Calculated properties

Lu + Lu system (two neutral atoms in free space), lowest-lying state found, measured from the free-atom dissociation limit / scalar-relativistic LDA (remark: not checked against measurements) / interaction potential at an internuclear distance of 0.9 Å: 420.9 eV / interaction potential at an internuclear distance of 1 Å: 248.7 eV / interaction potential at an internuclear distance of 1.1 Å: 150.7 eV / interaction potential at an internuclear distance of 1.2 Å: 93.87 eV / interaction potential at an internuclear distance of 1.3 Å: 58.94 eV / interaction potential at an internuclear distance of 1.4 Å: 37.26 eV
single gas-phase pair of neutral Hf and Hg atoms, lowest-lying state found, measured from the free-atom dissociation limit / scalar-relativistic Hartree-Fock (remark: not checked against measurements) / interaction potential at an internuclear distance of 0.45 Å: 7618.4 eV / interaction potential at an internuclear distance of 0.5 Å: 5356.1 eV / interaction potential at an internuclear distance of 0.6 Å: 2717.2 eV / interaction potential at an internuclear distance of 0.7 Å: 1495.4 eV / interaction potential at an internuclear distance of 0.8 Å: 861.5 eV / interaction potential at an internuclear distance of 0.9 Å: 513.7 eV
single gas-phase pair of neutral Re and Ir atoms, lowest-lying state found, measured from the free-atom dissociation limit / scalar-relativistic ωB97M-V (remark: not checked against measurements; lacks spin-orbit coupling, which matters here) / interaction potential at an internuclear distance of 1.1 Å: 177.1 eV / interaction potential at an internuclear distance of 1.2 Å: 106.7 eV / interaction potential at an internuclear distance of 1.3 Å: 63.59 eV / interaction potential at an internuclear distance of 1.4 Å: 36.92 eV / interaction potential at an internuclear distance of 1.5 Å: 20.53 eV / interaction potential at an internuclear distance of 1.6 Å: 10.59 eV
single gas-phase pair of neutral Lu and Hg atoms, lowest-lying state found, measured from the free-atom dissociation limit / scalar-relativistic r2SCAN (remark: not checked against measurements) / interaction potential at an internuclear distance of 0.45 Å: 7533.4 eV / interaction potential at an internuclear distance of 0.5 Å: 5302.8 eV / interaction potential at an internuclear distance of 0.6 Å: 2688.8 eV / interaction potential at an internuclear distance of 0.7 Å: 1474.3 eV / interaction potential at an internuclear distance of 0.8 Å: 845.7 eV / interaction potential at an internuclear distance of 0.9 Å: 501.4 eV